## rhombohedral Ba3In4O9 (R-3, rhombohedral), with the lattice vectors of Ba3Sc4O9
DFT-PBEsol results
lowest zone-center optical phonon frequency (negative if imaginary): -114.0 1/cm
average electronic part of the relative permittivity: 4.706
polarization-averaged long-wavelength refractive index: 2.169
refractive index difference n_e − n_o: 0.051

## spinel cadmium indate, ε_biax = +2.4% in the (111) plane
PBEsol+D3(BJ) results
lowest zone-center optical phonon frequency (negative if imaginary): 76.51 1/cm

## tetragonal Ti4Ru4C3N (I4mm, tetragonal)
MACE-MPA-0 (machine-learned potential) results
lowest zone-center optical phonon frequency (negative if imaginary): 61.03 1/cm

## monoclinic Zn2HfO4 (C2/m, monoclinic), ε_biax = +1% in the (010) plane
DFT-PBEsol results
lowest zone-center optical phonon frequency (negative if imaginary): 82.25 1/cm

## MoSiGe (P3212)
DFT-r2SCAN results
lowest zone-center optical phonon frequency (negative if imaginary): 154.2 1/cm

## rhombohedral Ba2NiHg (R3m, rhombohedral), with the lattice vectors of Ba2NiZn
PET-OMat-S (machine-learned potential) results
lowest zone-center optical phonon frequency (negative if imaginary): 57.19 1/cm

## rhombohedral In2Ga3P4Sb (R3m, rhombohedral), ε_biax = -1.6% in the (0001) plane
DFT-PBEsol results
lowest zone-center optical phonon frequency (negative if imaginary): 36.32 1/cm

## hexagonal ZrPt3Si2 (P6/mmm, hexagonal), with the lattice vectors of ZrCo3Si2
DFT-PBEsol results
lowest zone-center optical phonon frequency (negative if imaginary): -82.72 1/cm